| Crystal | Space group | Functional | Distance to the next valence band [eV] |
|---|---|---|---|
| Rb2CdSiTe4 | I-42m | r2SCAN+rVV10 | 0.00 |
| C6H4B2Cl6N2Se | C2/c | r2SCAN+rVV10 | 0.08 |
| silver hafnium selenide Ag4HfSe4 | #121 | r2SCAN+rVV10 | 0.03 |
| Rb5Cl2F3 | C2/m | r2SCAN+rVV10 | 0.01 |
| cesium hafnium sulfide Cs4HfS4 | #121 | r2SCAN+rVV10 | 0.00 |
| magnesium sulfide MgS | #59 | r²SCAN | 0.00 |
| C12H16O3 | P-1 | r2SCAN+rVV10 | 0.01 |
| lithium copper oxide Li3CuO2 | #72 | r²SCAN | 1.26 |